compound & symmetry & method & remark & effective mass of electrons [mₑ] \\
\hline
SrAl2Ga2S7 & No. 2 & optPBE-vdW & - & 0.39 \\
Cu2MgSiSeTe3 & Cm & HSE & - & 0.17 \\
Rb2KI3 & No. 164 & r²SCAN & - & 0.34 \\
Au2HgGeS2Te2 & No. 5 & optPBE-vdW & - & 0.27 \\
Zr3S2Se4 & P3m1 & rVV10 & - & 0.54 \\
lead niobate (PbNb2O6) & No. 12 & r²SCAN & - & 1.01 \\
CuHg2AlS4 & No. 82 & r²SCAN & - & 0.10 \\
CsAsTe2 & No. 160 & LDA & - & 0.12 \\
Rb2NaRhI6 & No. 164 & r2SCAN+D3(BJ) & doubtful & 0.77 \\
BaIn2SnO6 & R3 & r²SCAN & - & 0.23 \\
Rb2Ga2SeTe3 & No. 5 & r²SCAN & - & 0.37 \\
KLi2SbSe2S2 & Fmm2 & mBEEF & - & 0.78 \\
InGa6P4Sb3 & No. 8 & r2SCAN+D3(BJ)-ATM & - & 0.29 \\
HfSe2I2 & C2/m & r2SCAN+D3(BJ)-ATM & - & 0.77 \\
Sc2O2IBr & No. 12 & HSE06+D3(BJ) & - & 1.77 \\
CaSiSeO6 & No. 149 & GGA-PBEsol & - & 0.64 \\
Mg2Cd3ZnO6 & No. 5 & r²SCAN & - & 0.31 \\
Mg2Cd3ZnTe6 & P-4m2 & GGA-PBEsol & - & 0.10 \\
Cs2KTl3I6 & No. 8 & GGA-PBEsol & - & 0.37 \\
Pb3S2Se & No. 123 & HSE & - & 0.17 \\
Mg2Pb2S3Se & No. 160 & r²SCAN & - & 0.55 \\
ordered In0.2Ga0.8N & No. 160 & r²SCAN & - & 0.13 \\
SrBe2As2 & No. 139 & BEEF-vdW & - & 0.56 \\
Rb3HCl2 & P-3m1 & r2SCAN+rVV10 & - & 0.47 \\